First-principles data

According to MS-PBEl, Ir3Rh2CoSr3Ge6 in F222, #22 has a calculated band-gap energy of 0.00 eV.
According to PBE0-1/3, a Cl_N center in w-BN in P63mc, #186 (1 in every 36 substituted) has a calculated largest energy gap near the Fermi level of 5.101 eV, a calculated HOMO-LUMO energy gap ΔE_HL of 1.494 eV, a total spin moment m_s of the cell of 1.999 μB and a largest atomic spin magnetic moment of 0.206 μB. Measurements on undoped BN (h-BN, P63/mmc) find a band gap of 6.1 eV.
At the r2SCAN level, HgCd2ZnMg2Te6 in Cm, #8 shows an electron band mass of 0.13 m₀.
According to v2-sregTM, Ga substituting for Si (site 2 of 3) in BaSi6 in Cmcm (1 in 36) has a density of states within about 0.4 eV of the Fermi energy of 0.318 states/eV per atom.
At the WC level, a Sn_In center in Ag-In compound Ag3In in C2/m, #12 (1 in every 8 substituted) (remark: doubtful: it includes the strain energy of another functional's geometry) shows a substitutional energy of 0.21 eV.
According to HSE03, the Ti-Ta-Pd compound Ti9Ta2Pd16 in Cm, #8 (two dopants in close proximity) has a density of states within about 0.4 eV of the Fermi energy of 0.584 states/eV per atom.
According to r2SCAN, beryllium cadmium selenide (BeCd3Se4) in P-43m, #215 has a Voigt–Reuss–Hill shear modulus of 20.88 GPa, a Hill Young's modulus E_H of 55.90 GPa, an elastic stiffness coefficient c11 of 75.49 GPa, an elastic stiffness coefficient c12 of 49.01 GPa, an elastic stiffness coefficient c44 of 28.33 GPa and a Poisson's ratio (Voigt–Reuss–Hill average) of 0.339.
At the LDA level, the (10-10) face of Zr-Cu-Ga compound ZrCu2Ga in P63/mmc, #194 (10.8 Å thick film) (remark: doubtful: it includes the strain energy of another functional's geometry) shows a γ_surf of 2.36 J m⁻².
At the HSEsol+SOC level, the (0001) face of Zr-Cu-Zn compound Zr2CuZn6 in P-3m1, #164 (11.0 Å thick film) shows a density of states within about 0.2 eV of the Fermi energy of 0.657 states/eV per atom.
According to LDA, a Ga_Mg center in magnesium copper phosphide (MgCuP) in P63/mmc, #194 (dopant: Ga, 25%) has a density of states within about 0.4 eV of the Fermi energy of 0.182 states/eV per atom.
According to MS-PBEl, the (10-10) face of AlGeO3 in P-31m, #162 (16.8 Å thick film) has a VBM depth below vacuum of 6.59 eV.
According to LDA, the (010) face of Ba-Au-Ag-Zn compound Ba2Au6AgZn in C2/m, #12 (10.3 Å thick film) has a density of states within about 0.2 eV of the Fermi energy of 0.391 states/eV per atom.
According to r2SCAN, the (11-20) surface of CsRbY2Se4 in P-6m2 (10.4 Å film) has a VBM depth below vacuum of 4.28 eV.
According to HSE06, the (101) face of Ag-Cu compound AgCu2 in I4/mmm, #139 (10.6 Å thick film) (remark: doubtful: it includes the strain energy of another functional's geometry) has a γ_surf of 1.13 J m⁻².
According to PBEsol+DMFT, the Ru-Zn-Al compound Ru2ZnAl3 in P4/mmm, #123 has a largest paramagnetic-state d-shell local moment at long times of 0.060 μB, a largest instantaneous d-shell moment m_inst of 1.358 μB and a quasiparticle mass renormalization of 1.069.
At the HSE06 level, the (100) face of NbGeAs in P4/nmm, #129 (7.1 Å thick film) (remark: doubtful: it includes the strain energy of another functional's geometry) shows a γ_surf of 1.73 J m⁻².